Simulation summary

HgZnSeS [R3m] by strained cells' levels (r2SCAN, without spin-orbit coupling) => deformation potential E_def of the valence band 2.9 eV
cristobalite-like germanium(IV) selenide [I-42d] by strained cells' levels (r2SCAN, without spin-orbit coupling) => deformation potential E_def of the valence band 2.1 eV
Ca2PbSnTe4 [R-3m], temperature: 900, bands: hse06, carriers: holes, doping: 19 by strained cells' levels (r2SCAN, without spin-orbit coupling) => deformation potential E_def of the valence band 2.2 eV
BiRhSe [P2₁3] by strained cells' levels (r2SCAN, without spin-orbit coupling) => deformation potential E_def of the valence band 1.8 eV
Tl₂Cu₂SnS₄ [Ibam] by strained cells' levels (r2SCAN, without spin-orbit coupling) => deformation potential E_def of the valence band 0.9 eV
BaAg₂GeS₄ [P3₁21] by strained cells' levels (r2SCAN, without spin-orbit coupling) => deformation potential E_def of the valence band 2.8 eV
defect chalcopyrite zinc indium telluride, temperature: 600, bands: hse06, carriers: holes, doping: 19 by strained cells' levels (r2SCAN, without spin-orbit coupling) => deformation potential E_def of the valence band 2.0 eV
Mg₂Ga₂Te₂S₃ [P-3m1], temperature: 600, bands: hse06, carriers: holes, doping: 19 by strained cells' levels (r2SCAN, without spin-orbit coupling) => deformation potential E_def of the valence band 2.7 eV
cubic barium zirconium oxide [Pm-3m] by strained cells' levels (r2SCAN, without spin-orbit coupling) => deformation potential E_def of the valence band 3.1 eV
CuTaS₃ [Pnma] by strained cells' levels (r2SCAN, without spin-orbit coupling) => deformation potential E_def of the valence band 2.0 eV
MgTeO₄ [P2/c] by strained cells' levels (r2SCAN, without spin-orbit coupling) => deformation potential E_def of the valence band 1.1 eV
ordered Mg₀.₂₅Zn₀.₇₅Te [I-42m] by strained cells' levels (r2SCAN, without spin-orbit coupling) => deformation potential E_def of the valence band 1.4 eV